## atomic Cl adsorbed on hydroxylated α-Al2O3(0001), with 5.1 terminal OH and 5.1 bridging OH per nm², coverage 0.73 per nm²
rev-vdW-DF2//r2SCAN+rVV10 results
remark: not checked against measurements
energy of adsorption, negative when adsorption is favorable: -1.08 eV
adsorption energy referenced to half a gas-phase Cl2 molecule: 0.34 eV

## SiH4/a-SiO2 with 4.1 surface OH groups per nm², coverage 0.69 per nm², intact
ωB97M-V//r2SCAN+rVV10 results
remark: the same calculation in r2SCAN+rVV10 missed its lab check; one small patch, and a learned potential made the glass; the surface is metastable, as it has a lower form
energy of adsorption, negative when adsorption is favorable: -0.37 eV

## Mo(NMe2)4 adsorbed on Mo(110), with half a layer of O in threefold hollows (2×1), coverage 0.89 per nm², intact
vdW-DF2 results
remark: not checked against measurements
energy of adsorption, negative when adsorption is favorable: -1.73 eV

## CH2F2 adsorption on Si(100)-2×1 with a single Cl on each atom of every dimer, coverage 0.85 per nm², intact
RPBE-D3//r2SCAN+rVV10 results
remark: not checked against measurements
energy of adsorption, negative when adsorption is favorable: -0.14 eV

## Ru(C6H6)(chd) adsorbed on Ru(10-11), chd: 1,3-cyclohexadiene
RPBE//rev-vdW-DF2 results
remark: the same calculation in rev-vdW-DF2 missed its lab check
E_ad (negative = bound): -0.14 eV
formation energy relative to Ru(s), CH4(g) and H2(g): 15.19 eV

## SiH3F(ads) on Mo5Si3(110) with Si termination
r2SCAN+rVV10//rev-vdW-DF2 results
remark: the same calculation in rev-vdW-DF2 missed its lab check
E_ad (negative = bound): -1.41 eV
formation energy relative to HF(g), SiH4(g) and H2(g): -2.56 eV

## Hf(NEtMe)4 adsorbed on bare AlN(10-10), coverage 0.59 per nm², intact
HSE06-D3//r2SCAN+rVV10 results
remark: not checked against measurements; partly dissociated, with a bond stretched by over 18%; at best metastable, as a reacted form is lower in r2SCAN+rVV10
energy of adsorption, negative when adsorption is favorable: -5.94 eV

## Hf(NEtMe)4 adsorbed on amorphous Si3N4 with 4.3 NH2 and 4.3 NH per nm², coverage 0.43 per nm², intact
r2SCAN+rVV10 results
remark: not checked against measurements; partly dissociated, with a bond stretched by over 18%; one small patch, and a learned potential made the glass; the surface is metastable, as it has a lower form; a bond of the surface opens
energy of adsorption, negative when adsorption is favorable: -1.40 eV

## CO adsorbed on the clean β-Ga2O3(010) surface, coverage 0.73 per nm², intact
rev-vdW-DF2//r2SCAN+rVV10 results
remark: the surface is metastable, as it has a lower form; a bond of the surface opens
energy of adsorption, negative when adsorption is favorable: -1.39 eV

## CO(ads) on O-precovered Rh(111) with an O areal density of 6.0 × 10^14 cm⁻², 1.01 nm² cell
optB88-vdW//rev-vdW-DF2 results
remark: the same calculation in rev-vdW-DF2 missed its lab check on clean surfaces
E_ad (negative = bound): -1.87 eV
adsorption energy difference from the bare surface (positive if weaker): 0.14 eV

## EtCOOH adsorbed on bare W(110), coverage 0.88 per nm², intact
rev-vdW-DF2 results
remark: the same calculation in r2SCAN+rVV10 missed its lab check
energy of adsorption, negative when adsorption is favorable: -1.89 eV

## adsorbed H2O2 on clean MgO(100), coverage 0.71 per nm², intact
r2SCAN+rVV10 results
energy of adsorption, negative when adsorption is favorable: -1.07 eV

## CoCp(CO)2 adsorbed on a free monolayer of MoS2, coverage 0.72 per nm², intact
HSE06-D3//r2SCAN+rVV10 results
remark: not checked against measurements
energy of adsorption, negative when adsorption is favorable: -0.72 eV

## CH3CN adsorbed on the NiSi (010) facet terminated by nickel and silicon (b axis shortest, c axis longest)
r2SCAN+rVV10//rev-vdW-DF2 results
remark: the same calculation in rev-vdW-DF2 missed its lab check
E_ad (negative = bound): -2.02 eV
formation energy relative to CH4(g), NH3(g) and H2(g): 1.82 eV

## HCl adsorbed on Ge(110), with one H on each top Ge atom, coverage 0.74 per nm², intact
RPBE-D3//r2SCAN+rVV10 results
remark: not checked against measurements
energy of adsorption, negative when adsorption is favorable: -0.16 eV

## NO adsorbed on Ir(111)
RPBE//rev-vdW-DF2 results
remark: the same calculation in rev-vdW-DF2 missed its lab check
E_ad (negative = bound): -1.55 eV
formation energy relative to NH3(g), H2O(g) and H2(g): 2.55 eV